Computed values

compound & symmetry & system & theory & remark & result \\
\hline
monoclinic HfO2 & P21/c & Ru on Hf's site, net spin 1 μB at charge -1 and 0 μB at charge -2 & DD-r²SCAN & such values missed their lab check & relaxation energy (charge -1, from the geometry of charge -2) 0.97 eV; Huang Rhys factor (charge -1, from the geometry of charge -2) 21; effective phonon energy (charge -1, along the -1/-2 configuration coordinate) 40 meV; relaxation energy (charge -2, from the geometry of charge -1) 0.93 eV; Huang Rhys factor (charge -2, from the geometry of charge -1) 21; effective phonon energy (charge -2, along the -1/-2 configuration coordinate) 37 meV \\
beta-Si$_3$N$_4$ & - & vacancy–germanium defect pair (v$_{\mathrm{N}}$–Ge$_{\mathrm{Si}}$), at the N site with 3 Si neighbors (average distance 1.73 Å), spin moment 0 μB in the +3 charge state and 1 μB in the +2 charge state & DFT-r2SCAN & one charge is never the lowest (negative U); one charge would lose its carrier to a band; from an extrapolated curve; such values missed their lab check & relaxation energy (charge +3, from the geometry of charge +2) 1.35 eV \\
beta-Ga2O3 & C2/m & vacancy of Ga, on the Ga site with 4 O neighbours at a mean 1.84 Å, net spin 2 μB at charge +1 and 1 μB at charge 0 & DFT-HSE06 & the same atoms are lower as another defect; one charge is never the lowest (negative U); such values missed their lab check & relaxation energy (charge +1, from the geometry of charge 0) 1.31 eV; Huang Rhys factor (charge +1, from the geometry of charge 0) 37; effective phonon energy (charge +1, along the +1/0 configuration coordinate) 30 meV; relaxation energy (charge 0, from the geometry of charge +1) 1.37 eV; Huang Rhys factor (charge 0, from the geometry of charge +1) 37; effective phonon energy (charge 0, along the +1/0 configuration coordinate) 32 meV \\
Si & - & substitutional gold impurity, overall spin moment 1 μB when the defect charge is 0, 0 μB when it is -1 & HISS & the spin is unsure; a lower electronic state was found; such values missed their lab check & relaxation energy (charge 0, from the geometry of charge -1) 0.16 eV; Huang Rhys factor (charge 0, from the geometry of charge -1) 9.4; effective phonon energy (charge 0, along the 0/-1 configuration coordinate) 17 meV; relaxation energy (charge -1, from the geometry of charge 0) 0.14 eV; Huang Rhys factor (charge -1, from the geometry of charge 0) 9.0; effective phonon energy (charge -1, along the 0/-1 configuration coordinate) 16 meV \\
m-ZrO$_2$ & - & rhodium substitutional on zirconium, overall spin moment 2 μB when the defect charge is +1, 1 μB when it is 0 & DFT-r2SCAN & such values missed their lab check & relaxation energy (charge +1, from the geometry of charge 0) 0.60 eV; Huang Rhys factor (charge +1, from the geometry of charge 0) 12; effective phonon energy (charge +1, along the +1/0 configuration coordinate) 37 meV; relaxation energy (charge 0, from the geometry of charge +1) 0.72 eV; Huang Rhys factor (charge 0, from the geometry of charge +1) 15; effective phonon energy (charge 0, along the +1/0 configuration coordinate) 39 meV \\
Ge & - & hydrogen–carbon defect pair (H$_{\mathrm{i}}$–C$_{\mathrm{Ge}}$), total magnetic moment 1 μB for q = 0 and 0 μB for q = -1, metastable configuration at q = 0 & DFT-r2SCAN & it has rearranged away from the named sites; one charge would lose its carrier to a band; depends on the cell's size; from an extrapolated curve; such values missed their lab check & relaxation energy (charge 0, from the geometry of charge -1) 0.18 eV; Huang Rhys factor (charge 0, from the geometry of charge -1) 16 \\
alpha-Al$_2$O$_3$ & - & phosphorus substitutional on oxygen, overall spin moment 0 μB when the defect charge is +1, 1 μB when it is 0 & DFT-r2SCAN & a lower electronic state was found; such values missed their lab check & relaxation energy (charge +1, from the geometry of charge 0) 1.70 eV; Huang Rhys factor (charge +1, from the geometry of charge 0) 26; effective phonon energy (charge +1, along the +1/0 configuration coordinate) 57 meV; relaxation energy (charge 0, from the geometry of charge +1) 3.12 eV; Huang Rhys factor (charge 0, from the geometry of charge +1) 62; effective phonon energy (charge 0, along the +1/0 configuration coordinate) 47 meV \\
InGaZnO4 & P2/m & interstitial N, with its cations ordered, net spin 1 μB at charge +2 and 2 μB at charge +1, in a metastable form at charge +2 & DFT-r2SCAN & one charge is never the lowest (negative U); one charge would lose its carrier to a band; from an extrapolated curve; such values missed their lab check & relaxation energy (charge +2, from the geometry of charge +1) 1.19 eV; Huang Rhys factor (charge +2, from the geometry of charge +1) 39 \\
4H-SiC & #186 & interstitial rhodium, overall spin moment 0 μB when the defect charge is +3, 1 μB when it is +2 & HISS & such values missed their lab check & relaxation energy (charge +3, from the geometry of charge +2) 0.49 eV; Huang Rhys factor (charge +3, from the geometry of charge +2) 7.3; effective phonon energy (charge +3, along the +3/+2 configuration coordinate) 62 meV; relaxation energy (charge +2, from the geometry of charge +3) 0.46 eV; Huang Rhys factor (charge +2, from the geometry of charge +3) 7.1; effective phonon energy (charge +2, along the +3/+2 configuration coordinate) 59 meV \\
HfSiO$_4$ & #141 & missing oxygen atom, overall spin moment 1 μB when the defect charge is +1, 0 μB when it is 0 & DFT-r2SCAN & one charge is never the lowest (negative U); such values missed their lab check & relaxation energy (charge +1, from the geometry of charge 0) 1.37 eV; Huang Rhys factor (charge +1, from the geometry of charge 0) 40; effective phonon energy (charge +1, along the +1/0 configuration coordinate) 29 meV; relaxation energy (charge 0, from the geometry of charge +1) 1.39 eV; Huang Rhys factor (charge 0, from the geometry of charge +1) 38; effective phonon energy (charge 0, along the +1/0 configuration coordinate) 31 meV \\
alpha-quartz SiO2 & P3221 & Ga on Si's site next to interstitial H, net spin 1 μB at charge +1 and 0 μB at charge 0 & HISS & from an extrapolated curve; such values missed their lab check & relaxation energy (charge +1, from the geometry of charge 0) 1.38 eV; Huang Rhys factor (charge +1, from the geometry of charge 0) 31 \\
cubic BAs & #216 & missing boron atom, overall spin moment 1 μB when the defect charge is -2, 0 μB when it is -3 & DFT-HSE06 & such values missed their lab check & relaxation energy (charge -2, from the geometry of charge -3) 0.12 eV; Huang Rhys factor (charge -2, from the geometry of charge -3) 5.1; effective phonon energy (charge -2, along the -2/-3 configuration coordinate) 23 meV; relaxation energy (charge -3, from the geometry of charge -2) 0.13 eV; Huang Rhys factor (charge -3, from the geometry of charge -2) 5.5; effective phonon energy (charge -3, along the -2/-3 configuration coordinate) 23 meV \\